| Compound | System | Theory | net unpaired spin on all carbon atoms combined [electrons] | net unpaired spin on all fluorine atoms combined [electrons] | net unpaired spin on all scandium atoms combined [electrons] | net unpaired spin on all silicon atoms combined [electrons] |
|---|---|---|---|---|---|---|
| 4H-SiC | scandium–fluorine defect pair (Sc$_\text{Si}$–F$_\text{C}$), 4H, charge state -1, S = 1/2, hexagonal Si and quasi-cubic C sites, approximately Cs symmetry | PBEsol on HSE06 geometries | 0.24 | 0.05 | 0.19 | 0.53 |